formula & case & theory & remark & result \\
\hline
the aqueous cleavage of the Ge-O bond of Ge(OH)2F-OSiH3 (a cluster model of SiGe's oxide) by H3PO4 & 3 further explicit waters, etchant at 1 mol/L, associative path & r2SCAN-D4/SMD//B3LYP-D4 & this method missed its lab check & Gibbs free energy of activation ΔG‡ at 25 °C for the greatest climb from the reactants or any previously reached minimum 50.4 kJ/mol; log10 of the per-bond transition state theory rate in s⁻¹ at 25 °C in 1 M etchant 4.0 \\
aqueous cleavage of the Ga-O bond of Ga(OH)2(H2O)-OIn(OH)2(H2O) (a cluster model of an oxide of In, Ga, Zn or Sn, such as IGZO or ITO) by HF with H3O⁺ & reactants plus 3 explicit H2O, preformed etchant complex conc. 1 M, incoming group attaches to the metal first & LC-ωPBE-D3(BJ)/SMD//B3LYP-D4 & this method missed its lab check; the metal has fewer neighbors than in many solids, so may react far more easily than its film; the metal may hold too few waters; ωB97M-V's barriers on metals are below measured ones; forms with a further bridge, which can be much lower, were left out & Gibbs free energy of activation ΔG‡ at 25 °C for the greatest climb from the reactants or any previously reached minimum 53.0 kJ/mol; log10 of the reaction rate per bond in 1/s from the Eyring equation at 25 °C with the preassociated etchant complex at 1 M 3.5 \\
the aqueous cleavage of the Zr-O bond of Zr(OH)3-OZr(OH)3 (a cluster model of ZrO2) by H2SO4 & 3 further explicit waters, etchant at 1 mol/L, its parts already together, a path on which the metal first binds the new group & PBE0-D3(BJ)/SMD//B3LYP-D4 & this method missed its lab check; the metal has fewer neighbors than in many solids, so may react far more easily than its film; the metal may hold too few waters; ωB97M-V's barriers on metals are below measured ones; forms with a further bridge, which can be much lower, were left out & Gibbs free energy of activation ΔG‡ at 25 °C for the greatest climb from the reactants or any previously reached minimum 42.7 kJ/mol; log10 of the reaction rate per bond in 1/s from the Eyring equation at 25 °C with the preassociated etchant complex at 1 M 5.3 \\
wet-etch reaction in which HF in water breaks the Si-Si bond of silicon modeled as a SiH(OH)$_{2}$-SiH$_{3}$ cluster & with 3 extra explicit water molecules and 1 M etchant, via an associative route & ωB97M-V/SMD//B3LYP-D4 & this method missed its lab check & Gibbs free energy of activation ΔG‡ at 25 °C for the greatest climb from the reactants or any previously reached minimum 68.4 kJ/mol; log10 of the per-bond transition state theory rate in s⁻¹ at 25 °C in 1 M etchant 0.8; common logarithm of the per-bond second-order rate constant k$_{2}$ in L mol⁻¹ s⁻¹ (Eyring theory, 25 °C, infinite dilution) 0.8 \\
Ge–H bond-breaking reaction of Ge(SiH$_{3}$)(OH)$_{2}$–H, a cluster model for SiGe, with OH⁻(aq) & with 3 extra explicit water molecules and 1 M etchant, via an associative route & ωB97M-V/SMD//B3LYP-D4 & this method missed its lab check; ωB97M-V's barriers for Ge and SiGe are far above those from measured etch rates & Gibbs free energy of activation ΔG‡ at 25 °C for the greatest climb from the reactants or any previously reached minimum 86.9 kJ/mol; log10 of the per-bond transition state theory rate in s⁻¹ at 25 °C in 1 M etchant -2.4; common logarithm of the per-bond second-order rate constant k$_{2}$ in L mol⁻¹ s⁻¹ (Eyring theory, 25 °C, infinite dilution) -2.4 \\
H$_{3}$PO$_{4}$-induced Si–O bond scission in Si(CH$_{3}$)$_{2}$(OH)–OSi(OH)$_{3}$ (low-k OSG cluster model) in water & 3 more waters included explicitly, 1 mol dm⁻³ etchant, proceeds directly with no adduct & ωB97M-V/SMD//B3LYP-D4 & this method missed its lab check & Gibbs free energy of activation ΔG‡ at 25 °C for the greatest climb from the reactants or any previously reached minimum 94.6 kJ/mol; log10 of the per-bond transition state theory rate in s⁻¹ at 25 °C in 1 M etchant -3.8; common logarithm of the per-bond second-order rate constant k$_{2}$ in L mol⁻¹ s⁻¹ (Eyring theory, 25 °C, infinite dilution) -3.8 \\
aqueous cleavage of the Ti-N bond of Ti(OH)3-NHTi(OH)3 (a cluster model of the oxidised surface of a nitride of Ti) by HF2⁻ with NH4⁺ & reactants plus 3 explicit H2O, preformed etchant complex conc. 1 M, incoming group attaches to the metal first & ωB97M-V/C-PCM//B3LYP-D4 & this method missed its lab check; the metal has fewer neighbors than in many solids, so may react far more easily than its film; the metal may hold too few waters; ωB97M-V's barriers on metals are below measured ones; forms with a further bridge, which can be much lower, were left out & Gibbs free energy of activation ΔG‡ at 25 °C for the greatest climb from the reactants or any previously reached minimum 37.2 kJ/mol; log10 of the reaction rate per bond in 1/s from the Eyring equation at 25 °C with the preassociated etchant complex at 1 M 6.3 \\
cleavage of the Ge-H bond in GeH(GeH$_{3}$)F-H (Ge cluster model) by aqueous OH⁻ & with 3 extra explicit water molecules and 1 M etchant, via an associative route & PBE0-D3(BJ)/SMD//B3LYP-D4 & this method missed its lab check; rough, as its top isn't a saddle; ωB97M-V's barriers for Ge and SiGe are far above those from measured etch rates & Gibbs free energy of activation ΔG‡ at 25 °C for the greatest climb from the reactants or any previously reached minimum 94.3 kJ/mol; log10 of the per-bond transition state theory rate in s⁻¹ at 25 °C in 1 M etchant -3.7 \\
H$_{3}$PO$_{4}$-induced Si–C bond scission in Si(OSiH$_{3}$)$_{3}$–CH$_{3}$ (low-k OSG cluster model) in water & 3 additional explicit waters, etchant concentration 1 mol/L, associative mechanism, alternative to the lowest-energy path located & ωB97M-V/SMD//B3LYP-D4 & this method missed its lab check & Gibbs free energy of activation ΔG‡ at 25 °C for the greatest climb from the reactants or any previously reached minimum 200.6 kJ/mol \\
acid hydrolysis of the Si-O bond in the silicon oxynitride cluster model Si(NHSiH$_{3}$)$_{2}$(OH)-OSiH$_{3}$ by aqueous H$_{3}$O⁺ & with 3 extra explicit water molecules and 1 M etchant, via an associative route & LC-ωPBE-D3(BJ)/SMD//B3LYP-D4 & this method missed its lab check & Gibbs free energy of activation ΔG‡ at 25 °C for the greatest climb from the reactants or any previously reached minimum 59.6 kJ/mol; log10 of the per-bond transition state theory rate in s⁻¹ at 25 °C in 1 M etchant 2.4 \\
splitting of the Si-H bond of the SiGe model compound Si(GeH$_{3}$)(SiH$_{3}$)(OH)-H by the F⁻ anion in water & 3 additional explicit waters, etchant concentration 1 mol/L, associative mechanism, alternative to the lowest-energy path located & ωB97M-V/C-PCM//B3LYP-D4 & this method missed its lab check & Gibbs free energy of activation ΔG‡ at 25 °C for the greatest climb from the reactants or any previously reached minimum 75.6 kJ/mol \\
cleavage of the Si–O bond by HF in water for the SiF$_{3}$-OSi(OH)$_{3}$ cluster model of SiO$_{2}$ & with 3 extra explicit water molecules and 1 M etchant, via an associative route & DLPNO-CCSD(T)/CBS//B3LYP-D4 plus ωB97M-V/SMD solvation & this method missed its lab check & Gibbs free energy of activation ΔG‡ at 25 °C for the greatest climb from the reactants or any previously reached minimum 35.8 kJ/mol; log10 of the per-bond transition state theory rate in s⁻¹ at 25 °C in 1 M etchant 6.5 \\
Si-N bond breaking by H2O (aqueous, Si3N4 cluster model Si(NH$_{2}$)(OH)$_{2}$-NH$_{2}$) & 3 further explicit waters, in pure water, a second alternative to the lowest path found, associative path & PBE0-D3(BJ)/SMD//B3LYP-D4 & this method missed its lab check; ωB97M-V's Si-N barriers are far below those from measured etch rates & Gibbs free energy of activation ΔG‡ at 25 °C for the greatest climb from the reactants or any previously reached minimum 52.4 kJ/mol \\
SiF$_{3}$-N(SiH$_{3}$)$_{2}$ + HCl reaction in water (Si–N bond breaking, silicon nitride cluster model) & 3 additional explicit water molecules, 1 M preassociated etchant, associative pathway & ωB97M-V/C-PCM//B3LYP-D4 & this method missed its lab check; ωB97M-V's Si-N barriers are far below those from measured etch rates & Gibbs free energy of activation ΔG‡ at 25 °C for the greatest climb from the reactants or any previously reached minimum 65.4 kJ/mol; log10 of the reaction rate per bond in 1/s from the Eyring equation at 25 °C with the preassociated etchant complex at 1 M 1.3 \\
breaking of the silicon–silicon bond in SiH$_{2}$(OH)-Si(SiH$_{3}$)(GeH$_{3}$)$_{2}$ (a molecular model of SiGe) by reaction with liquid water & microsolvated by 3 additional waters, in pure water, associative channel, not the lowest located & r2SCAN-D4/SMD//B3LYP-D4 & this method missed its lab check & Gibbs free energy of activation ΔG‡ at 25 °C for the greatest climb from the reactants or any previously reached minimum 77.3 kJ/mol \\
Si–Sn bond oxidation in Si(OH)$_{3}$-SnH$_{3}$ (SiGeSn cluster model) by aqueous H$_{2}$O$_{2}$ & extra explicit H2O: 3, etchant: 1 mol/L, path: alternative to lowest found, mechanism: multistep oxidation & ωB97M-V/C-PCM//B3LYP-D4 & this method missed its lab check; probably too high, as this functional overestimates saddles with a long O-O bond & Gibbs free energy of activation ΔG‡ at 25 °C for the greatest climb from the reactants or any previously reached minimum 99.1 kJ/mol \\